First-principles data

Compound, Symmetry, Method, Result
Cr3 Cu2 Se8 Ti1, R-3m, DFT (r2SCAN), mean Bader basin volume V_Bader of Cu 14.8 Å^3; mean Bader basin volume V_Bader of Cr 10.7 Å^3; mean Bader basin volume V_Bader of Ti 9.7 Å^3; mean Bader basin volume V_Bader of Se 26.5 Å^3
As4 Ba2 Cd2 U1, C2/m, r²SCAN+rVV10, mean Bader basin volume V_Bader of Ba 28.1 Å^3; mean Bader basin volume V_Bader of U 22.1 Å^3; mean Bader basin volume V_Bader of Cd 20.2 Å^3; mean Bader basin volume V_Bader of As 32.6 Å^3
Heusler Cu2MnSn, -, DFT (r2SCAN), mean Bader basin volume V_Bader of Cu 14.0 Å^3; mean Bader basin volume V_Bader of Mn 12.3 Å^3; mean Bader basin volume V_Bader of Sn 19.3 Å^3
huntite-type TmAl3(BO3)4, -, DFT (r2SCAN), mean Bader basin volume V_Bader of Tm 12.4 Å^3; mean Bader basin volume V_Bader of Al 3.2 Å^3; mean Bader basin volume V_Bader of B 1.4 Å^3; mean Bader basin volume V_Bader of O 12.5 Å^3
ScTi2S4, C2/m, DFT (r2SCAN), mean Bader basin volume V_Bader of Sc 10.2 Å^3; mean Bader basin volume V_Bader of Ti 9.7 Å^3; mean Bader basin volume V_Bader of S 24.8 Å^3
Al3 Ni2 Tm1, P6/mmm, DFT (r2SCAN), mean Bader basin volume V_Bader of Tm 15.5 Å^3; mean Bader basin volume V_Bader of Ni 23.1 Å^3; mean Bader basin volume V_Bader of Al 10.1 Å^3
Cu2PdF8, P21/c, r²SCAN+U, mean Bader basin volume V_Bader of Cu 9.6 Å^3; mean Bader basin volume V_Bader of Pd 10.4 Å^3; mean Bader basin volume V_Bader of F 13.4 Å^3
At2 Fe1, Ibam, r²SCAN+rVV10, mean Bader basin volume V_Bader of Fe 15.7 Å^3; mean Bader basin volume V_Bader of At 49.3 Å^3
Co2 Ge1 Hf1, Fm-3m, DFT (r2SCAN), mean Bader basin volume V_Bader of Co 12.9 Å^3; mean Bader basin volume V_Bader of Hf 12.4 Å^3; mean Bader basin volume V_Bader of Ge 15.6 Å^3
Fe1 Ge1 Se1, P2_1/c, DFT (r2SCAN), mean Bader basin volume V_Bader of Fe 11.1 Å^3; mean Bader basin volume V_Bader of Ge 15.7 Å^3; mean Bader basin volume V_Bader of Se 19.5 Å^3
Al1 Ga3 Ir1 Sr1, Pmma, DFT (r2SCAN), mean Bader basin volume V_Bader of Sr 18.9 Å^3; mean Bader basin volume V_Bader of Ir 28.5 Å^3; mean Bader basin volume V_Bader of Ga 20.5 Å^3; mean Bader basin volume V_Bader of Al 8.0 Å^3
Rb2Na4P6O18·6H2O, P-1, DFT (r2SCAN), mean Bader basin volume V_Bader of Rb 27.6 Å^3; mean Bader basin volume V_Bader of Na 8.7 Å^3; mean Bader basin volume V_Bader of H 1.9 Å^3; mean Bader basin volume V_Bader of P 3.0 Å^3; mean Bader basin volume V_Bader of O 17.9 Å^3
Ba3Sr4Au4, Immm, DFT (r2SCAN), mean Bader basin volume V_Bader of Ba 33.2 Å^3; mean Bader basin volume V_Bader of Sr 26.3 Å^3; mean Bader basin volume V_Bader of Au 49.4 Å^3
Y4AuAl12, Im-3m, DFT (r2SCAN), mean Bader basin volume V_Bader of Y 16.2 Å^3; mean Bader basin volume V_Bader of Au 35.0 Å^3; mean Bader basin volume V_Bader of Al 18.8 Å^3
Ag2 Bi3 Li1 Se6, C2/m, r²SCAN+rVV10, mean Bader basin volume V_Bader of Li 4.1 Å^3; mean Bader basin volume V_Bader of Ag 19.5 Å^3; mean Bader basin volume V_Bader of Bi 23.4 Å^3; mean Bader basin volume V_Bader of Se 29.6 Å^3
Ca1 Fe2 In3, Cmcm, DFT (r2SCAN), mean Bader basin volume V_Bader of Ca 16.5 Å^3; mean Bader basin volume V_Bader of Fe 17.7 Å^3; mean Bader basin volume V_Bader of In 26.2 Å^3
Ba2 Cr1 O5, I4mm, DFT (r2SCAN), mean Bader basin volume V_Bader of Ba 24.0 Å^3; mean Bader basin volume V_Bader of Cr 6.7 Å^3; mean Bader basin volume V_Bader of O 15.1 Å^3
Cu1 K5 O2 Se1, P4/mmm, r²SCAN+rVV10, mean Bader basin volume V_Bader of K 22.2 Å^3; mean Bader basin volume V_Bader of Cu 30.6 Å^3; mean Bader basin volume V_Bader of O 17.4 Å^3; mean Bader basin volume V_Bader of Se 50.9 Å^3
Li4CuWO6, C2, r²SCAN+U, mean Bader basin volume V_Bader of Li 2.9 Å^3; mean Bader basin volume V_Bader of Cu 8.6 Å^3; mean Bader basin volume V_Bader of W 8.3 Å^3; mean Bader basin volume V_Bader of O 13.3 Å^3
Cu1 Ni1 Zn2, Pmmn, DFT (r2SCAN), mean Bader basin volume V_Bader of Ni 12.5 Å^3; mean Bader basin volume V_Bader of Cu 12.0 Å^3; mean Bader basin volume V_Bader of Zn 11.7 Å^3
Pd9 Pt1 Sc2, P4/mmm, DFT (r2SCAN), mean Bader basin volume V_Bader of Sc 9.8 Å^3; mean Bader basin volume V_Bader of Pd 16.5 Å^3; mean Bader basin volume V_Bader of Pt 17.4 Å^3
Ca1 O6 P2 Tl2, R-3m, DFT (r2SCAN), mean Bader basin volume V_Bader of Tl 27.0 Å^3; mean Bader basin volume V_Bader of Ca 11.7 Å^3; mean Bader basin volume V_Bader of P 5.3 Å^3; mean Bader basin volume V_Bader of O 15.7 Å^3
Ir1 Sn2 Y1, Cmcm, DFT (r2SCAN), mean Bader basin volume V_Bader of Y 16.2 Å^3; mean Bader basin volume V_Bader of Ir 25.3 Å^3; mean Bader basin volume V_Bader of Sn 22.9 Å^3
Cs1 H2 Rb1 Se2, Pm, r²SCAN+rVV10, mean Bader basin volume V_Bader of Cs 39.5 Å^3; mean Bader basin volume V_Bader of Rb 31.7 Å^3; mean Bader basin volume V_Bader of H 9.2 Å^3; mean Bader basin volume V_Bader of Se 45.5 Å^3
Cl6 Rb2 Sn1, Fm-3m, r²SCAN+rVV10, mean Bader basin volume V_Bader of Rb 27.4 Å^3; mean Bader basin volume V_Bader of Sn 12.2 Å^3; mean Bader basin volume V_Bader of Cl 30.7 Å^3
Cs1 H3 Li2 O3, P2_1/m, DFT (r2SCAN), mean Bader basin volume V_Bader of Cs 32.1 Å^3; mean Bader basin volume V_Bader of Li 3.1 Å^3; mean Bader basin volume V_Bader of O 18.5 Å^3; mean Bader basin volume V_Bader of H 2.8 Å^3
SrCr2PaO8, I-4m2, r²SCAN+U, mean Bader basin volume V_Bader of Sr 14.9 Å^3; mean Bader basin volume V_Bader of Cr 8.1 Å^3; mean Bader basin volume V_Bader of Pa 15.2 Å^3; mean Bader basin volume V_Bader of O 15.0 Å^3
Sc5HfSb6, C2/m, r²SCAN+rVV10, mean Bader basin volume V_Bader of Sc 12.2 Å^3; mean Bader basin volume V_Bader of Hf 16.0 Å^3; mean Bader basin volume V_Bader of Sb 37.0 Å^3
Au1 H4 I3 N1, P-1, r²SCAN+rVV10, mean Bader basin volume V_Bader of N 15.7 Å^3; mean Bader basin volume V_Bader of H 3.4 Å^3; mean Bader basin volume V_Bader of Au 24.9 Å^3; mean Bader basin volume V_Bader of I 45.3 Å^3
Au9 Ba1 Zn3, C2/m, DFT (r2SCAN), mean Bader basin volume V_Bader of Ba 22.7 Å^3; mean Bader basin volume V_Bader of Au 20.5 Å^3; mean Bader basin volume V_Bader of Zn 11.9 Å^3
Co4 Y5, C2/m, DFT (r2SCAN), mean Bader basin volume V_Bader of Y 18.4 Å^3; mean Bader basin volume V_Bader of Co 26.3 Å^3
C1 Se3 V3, P2_1/m, DFT (r2SCAN), mean Bader basin volume V_Bader of V 9.3 Å^3; mean Bader basin volume V_Bader of C 12.0 Å^3; mean Bader basin volume V_Bader of Se 25.3 Å^3